Computed values

Within r2SCAN+D3(BJ)-ATM, Zr2S3Se [C2/m] is found to have a harmonic mean of the directional hole effective masses of 0.361 mₑ.
Cs2KMoBrF5 [I4mm] (+1.5% biaxial strain in the (001) plane) was studied in GAM, where its average volume per atom equals 25.4 Å3/atom.
Within SCAN+rVV10, Sb<sub>3</sub>Se<sub>2</sub> [I4/mmm] is found to have a DOS within ~0.2 eV of E<sub>F</sub> of 0.498 states/eV per atom.
Within PBEsol, dhcp Pd (remark: without LO-TO splitting) is found to have a top zone-centre optical mode of 231 cm-1.